Computed values

* PdPt5GeSi5 (P4mm), neutral Pt vacancy (site 5 of 5), 48-atom cell: r²SCAN+D3(BJ)-ATM N(E) within ~0.4 eV of E$_F$ 0.196 states/eV per atom
* CsHgBr3 (Pm-3m): PBE+D3(BJ) maximum phonon frequency at Γ (simulation cell) 161.7 cm^-1
* WRuO4 (P-421m), (001) surface, 17.0 Å film: PET-OMat-S (machine-learned potential) specific surface energy 1.86 J/m2
* hexagonal HfZrN$_2$ (P$\bar{6}$m2): AM05 N(E) within ~0.2 eV of E$_F$ 0.281 states/eV per atom
* hexagonal In$_2$SeS (P6$_3$mc), nanosheet, 1 layer: HSE06@PBE (remark: doubtful) IP 6.56 eV
* wurtzite cadmium selenide(10$\bar{1}$0), 14.9 Å film: GGA-PBEsol IP 5.69 eV; vs observed: CdSe (wurtzite, P63mc): ionisation energy 6.62 eV (photothreshold)
* rock-salt sodium bromide(110) (Fm$\bar{3}$m), 10.5 Å film: PET-MAD-S 1.6+D3(BJ) (machine-learned potential) specific surface energy 0.43 J/m2; vs observed: NaBr (Fm-3m): surface energy 0.178 J/m² ((001) face, extrapolated to 0 K, cleavage or contact angle)
* Si5C3Ge2 (C2), (100) surface, 11.4 Å film: GGA-PBEsol (remark: doubtful: the cells may differ in a second way, such as a distortion that only some of them made, so their differences needn't come from the stated change) specific surface energy 1.77 J/m2
* ZrSn$_2$S$_6$, nanosheet: HSE03 E$_{vac}$ − E$_{CBM}$ 5.53 eV
* tetragonal LaNiBN(001) (P4/nmm), 22.1 Å film: GGA-PBEsol work function 2.22 eV
* Ge4SnSiN8 (Pm): PBEsol+D3(BJ) electron band mass 0.26 m_0
* monoclinic Ge$_6$TeSe$_5$ (Cm), neutral germanium vacancy defect (site 3 of 4), 36-atom cell, from the pure elements: PBE+rVV10L (remark: doubtful: it includes the strain energy of another functional's geometry) defect formation enthalpy ΔH$_f$ 0.59 eV
* trigonal potassium tellurite (P$\bar{3}$): GGA-PBEsol static ε$_r$ 7.2
* rhombohedral ZnBi$_2$Se$_4$ (R$\bar{3}$m): LDA (VWN) (remark: doubtful: the gap is so narrow that the bands may be crossed or inverted) computed minimum direct energy gap 0.091 eV
* monoclinic Sc$_6$InN$_7$ (C2/m), neutral scandium vacancy defect (site 3 of 3), 42-atom cell, from the pure elements: r²SCAN defect formation enthalpy ΔH$_f$ 10.15 eV
* orthorhombic HfTi$_3$N$_4$ (Cmmm), titanium-site lead (site 2 of 2), 8.33% Pb: r²SCAN N(E) within ~0.4 eV of E$_F$ 0.411 states/eV per atom